Simulation summary

With r2SCAN, we obtain for rhombohedral Zr2Fe3Ir (R-3m) (transition: Curie) an energy of the disordered local moment (DLM) state above the ordered state of 166 meV per spin, a fraction of the local moment magnitude retained in the spin-disordered state of 97 % and a change in pressure from ordered to disordered local moments of -1.2 GPa.
Calculations on L10 FePt (transition: Curie) with r2SCAN yield an energy of the disordered local moment (DLM) state above the ordered state of 167 meV per spin, a fraction of the local moment magnitude retained in the spin-disordered state of 100 % and a change in pressure from ordered to disordered local moments of 0.7 GPa.
With r2SCAN, we obtain for hexagonal Mn5Si3 (transition: Curie) an energy of the disordered local moment (DLM) state above the ordered state of 141 meV per spin, a fraction of the local moment magnitude retained in the spin-disordered state of 97 % and a change in pressure from ordered to disordered local moments of 0.4 GPa.
With r2SCAN, we obtain for D019 Co3Pt (transition: Curie) an energy of the disordered local moment (DLM) state above the ordered state of 312 meV per spin, a fraction of the local moment magnitude retained in the spin-disordered state of 91 % and a change in pressure from ordered to disordered local moments of 3.5 GPa.
Calculations on tetragonal MnCoAl2 (P4/mmm) (transition: Curie) with r2SCAN yield an energy of the disordered local moment (DLM) state above the ordered state of 75 meV per spin, a fraction of the local moment magnitude retained in the spin-disordered state of 101 % and a change in pressure from ordered to disordered local moments of 1.3 GPa.